Simulation summary

a-As2Se3, one He atom, at the bottleneck in one periodic cell, closest contact 2.68 Å between He of the gas and As of the glass, opening centred 2.32 Å from the nearest atom of the undisturbed structure; PBE0-D3(BJ) on r2SCAN+rVV10 geometries (remark: not checked against measurements; a learned potential made the glass); barrier to permeation (highest point of the easiest path through the glass, relative to the free gas) 0.33 eV; barrier to diffusion (highest point of the easiest path through the glass, relative to the lowest site) 0.35 eV